Calculated properties

single Sc atom on freestanding monolayer 1H-WSe2 with one W and its six coordinating Se atoms removed by HSE06+rVV10 on r2SCAN+rVV10 geometries (remark: the same calculation in r2SCAN+rVV10 missed its lab check; the empty opening is metastable) -> binding energy (at its deepest site, against the free atom, positive if bound) 6.87 eV, energy relative to the free atom (at the transition state for passing through) -6.59 eV, energy relative to an adatom on the pristine sheet (at its deepest site) -5.69 eV, energy relative to an adatom on the pristine sheet (at the transition state for passing through) -5.41 eV